Simulation summary

formula, symmetry, expt., theory, result
chalcopyrite MgSiN2, -, "MgSiN2 (Pna21): density = 3140 kg/m³ (ceramic, 300 K)", r2SCAN+rVV10, density 3.17 g/cm^3; decomposition energy ΔE_d (compound minus competing phases) 33 meV atom⁻¹; cohesive energy per atom 5.45 eV/atom
BaCa2MgCd5AsP5, P3m1, -, "r2SCAN, averaged at 300 K, over all directions", mean hole effective mass m_h* 0.58 m0